DFT results

| Formula | Space group | System | Method | Remark | Result |
|---|---|---|---|---|---|
| RuScRb2O6 | Fm-3m | - | DFT (LDA) | - | formation energy -2.12 eV/atom |
| AlRhMnNb | F-43m | - | hybrid DFT (HSE06) | - | theoretical band gap 0.80 eV |
| Al2TeSe | P-3m1 | - | PET-OMAD-S+D3(BJ) (machine-learned potential) | - | formation energy -0.38 eV/atom |
| ZrAl2BaO6 | R-3 | - | SevenNet-l3i5+D3(BJ) (machine-learned potential) | - | lowest optical phonon at the zone centre (negative if imaginary) 72.27 cm⁻¹ |
| Sr3V2O8 (strontium orthovanadate) | C2 | - | HSE06+BSE | - | binding energy of the lowest direct exciton 1.908 eV; energy of the lowest bright exciton 3.875 eV; refractive index at 589 nm with excitons 2.001 |
| ZrYGe | I4/mmm | - | PET-MAD-S 1.6 (machine-learned potential) | - | shear modulus (Hill average) 47.26 GPa; Young's modulus (Hill average) 117.4 GPa; elastic constant C11 116.9 GPa; elastic constant C12 55.17 GPa; elastic constant C13 48.44 GPa; elastic constant C33 148.3 GPa |
| CoMnB2 | Pmc21 | at 4 GPa | hybrid DFT (HSE06) | doubtful: the cell isn't fully relaxed | theoretical band gap 0.00 eV |
| HoNaO2 | R-3m | - | DFT-PBEsol | - | elastic constant C44 35.61 GPa; largest spin moment on one atom 3.848 μB; Poisson's ratio (Hill average) 0.239; longitudinal speed of sound in a polycrystal 4.880 km/s; transverse speed of sound in a polycrystal 2.860 km/s; elastic Debye temperature 396.1 K |
| TaOsAgO6 | P312 | +2% biaxial strain in the (0001) plane | DFT (r2SCAN) | - | density of states within about 0.2 eV of the Fermi level 0.241 states/eV per atom; spin polarisation near the Fermi level 99.62 %; largest spin moment on one atom 1.608 μB; mean in-plane stress, positive in tension 5.779 GPa |
| Ni3PtGe2Si2 | Pm | - | DFT-PBEsol | - | formation energy -0.51 eV/atom |
| Zn3Be2S4Se | I-4m2 | - | hybrid DFT (HSE06) | - | theoretical band gap 3.88 eV |
| ScBN2 | R3m | - | DFT (r2SCAN) | - | theoretical smallest direct gap 2.990 eV |